Computed values

formula  symmetry  case  method  remark  result
GaInScBN₄  P2/m  -  WC  -  energy of formation -0.69 eV per atom
Fe₂Co₃Ni₃ intermetallic  Pmmm  -1.2% uniaxial strain parallel to [100]  DFT-PBE  -  computed band gap 0.00 eV
Mg2ScTa  Pmm2  +2.4% biaxial strain in the (001) plane, other dimensions held  DFT-PBEsol  -  density of states within about 0.2 eV of the Fermi level 0.973 states/eV per atom; energy relative to the unstrained cell 10.70 meV/atom; mean in-plane stress, positive in tension 3.545 GPa
CdPbSeTe  R3m  -0.5% biaxial strain parallel to (0001)  PET-MAD-S 1.6 (machine-learned potential)  -  energy relative to the unstrained cell 0.373 meV/atom; mean in-plane stress, positive in tension -0.400 GPa
Cs₃Bi intermetallic  P6₃/mmc  -  DFT-PBE  doubtful: the average over energy may be far from the value at the Fermi level itself, and can even change the other way  density of states within about 0.2 eV of the Fermi level 0.121 states/eV per atom
Ba2ZrHfO6  P4/mmm  -  DFT-PBEsol  -  static permittivity 53.4
BiSb3SeTe5  Cm  -4.5% biaxial strain in the (100) plane  PBE+D3(BJ)  -  energy relative to the unstrained cell 29.87 meV/atom; mean in-plane stress, positive in tension -3.331 GPa
Ca₂SbI  P3m1  -  DFT-PBEsol  -  volume 37.7 Å³ per atom